formula & symmetry & system & functional & remark & result \\
\hline
amorphous ternary oxide containing indium and zinc in a mole ratio of 1 to 3 & - & Zn atom (neighbours O at 1.94, 1.94, 2.00 and 2.14 Å; nearest metal Zn at 2.90 Å; 3.81 Å from the defect) at interstitial H (charge +1; as a hydroxyl; nearest metals Zn at 2.3 Å, Zn at 2.4 Å, Zn at 2.4 Å, Zn at 2.6 Å and Zn at 2.6 Å) & r2SCAN ΔSCF & not checked against measurements; a learned potential made the glass; without the cell's charged background, about 0.2 eV higher per unit of positive charge & zinc 2p core-level binding energy minus its mean value in the film without defects 0.33 eV \\
reaction Ir(MeCp)(chd)* + O* → Ir(cyclo[CH2CHCHCHCHCH])(MeCp)* + OH* on Ir(111) precovered with 7.4 O per nm² & - & 1.61 nm² cell, chd: 1,3-cyclohexadiene & harmonic transition-state theory on RPBE//rev-vdW-DF2 & an adsorbed state may be short-lived; the barrier may be too high, as the path starts above the reactants' lowest state; may be too fast, as any rise to the separated fragments isn't counted & log10 of the forward rate constant in s⁻¹ at 200 °C, per site at unit coverages 11.1; log10 of the forward rate constant in s⁻¹ at 300 °C, per site at unit coverages 11.6; log10 of the forward rate constant in s⁻¹ at 400 °C, per site at unit coverages 12.0 \\
CH$_3$Cl on the Si-terminated (111) surface of C54-phase TiSi$_2$ & - & - & optB88-vdW//rev-vdW-DF2 & the same calculation in rev-vdW-DF2 missed its lab check & adsorbate binding energy (negative = attractive) -0.34 eV; formation energy taking CH$_4$(g), HCl(g) and H$_2$(g) as reference states 0.49 eV \\
amorphous SiO2 with 4.1 OH per nm² & - & Mo(CO)6 adsorbed on a full inhibitor layer of 1,2,4-triazole (bound by triazole + OH* → C2H2N3* + H2O; 3.4 per nm²), less one molecule per cell,, 1.45 nm² cell & transition-state theory on HSE06-D3(BJ)//r2SCAN+rVV10 & not checked against measurements; one patch of a glass that a learned potential made; the slab has a lower form; with estimated vibrations & E$_a$(molecular desorption, 250 °C) in the Arrhenius rate law 0.62 eV; log10 of the molecular desorption rate constant in s⁻¹ at 150 °C 9.0; log10 of the molecular desorption rate constant in s⁻¹ at 250 °C 10.5; log10 of the molecular desorption rate constant in s⁻¹ at 350 °C 11.4 \\
amorphous InGaZnO4 of low density (5.53 g/cm³) & - & O atom (neighbours In at 2.15 Å (which has 6 O), In at 2.18 Å (5 O), In at 2.21 Å (5 O), In at 2.26 Å (5 O), Zn at 2.47 Å (4 O); 2.55 Å from the defect) at interstitial H (charge -1; as H on metal; nearest metals Zn at 1.7 Å, In at 1.9 Å, Zn at 2.9 Å, In at 2.9 Å and In at 3.4 Å) & r²SCAN & such values missed their lab check; a learned potential made the glass; usually not the lowest form at this charge & nuclear quadrupole coupling constant C_Q of ¹⁷O -0.56 MHz; asymmetry η$_Q$ of the quadrupole coupling tensor 0.42 \\
the gas-phase silylation BCl3 + Si2Cl6 → BCl2SiCl3 + SiCl4 & - & - & PBE0-D3(BJ)//ωB97X-D3(BJ) & not checked against measurements & enthalpy barrier at 298 K with respect to the free reactants on the singlet potential energy surface 224.1 kJ/mol \\
gas-phase dissociative electron attachment e⁻ + Mo(MeCp)(CO)2(NO) → Mo(CO)2(NO)⁻ + MeCp & - & - & r2SCAN-D4//ωB97X-D3(BJ) & not checked against measurements & reaction threshold energy from thermochemistry at 0 K 3.05 eV \\
beta-Ga$_2$O$_3$ & C2/m & H$_{\mathrm{i}}$–V$_{\mathrm{O}}$, O site, CN = 3 (Ga), d$_{avg}$ = 1.91 Å, M = 1 μB (q = +2), 0 μB (q = +1), metastable at q = +2 & DD-r2SCAN & one charge is never the lowest (negative U); the pair isn't bound at some charges; from an extrapolated curve; such values missed their lab check & energy released on relaxing charge state +2 from the equilibrium geometry of charge state +1 to its own 1.17 eV; S (q = +2, from the q = +1 geometry) 30 \\